{"formula": "Cu₃Au₅In", "sg": "Cm", "xc": "DFT (PBEsol)", "remark": "doubtful: the cell and its end members may not have kept one structure", "ΔH_mix relative to Au₈In (C2/m) and Cu₈In (C2/m) [meV per atom]": -34.19}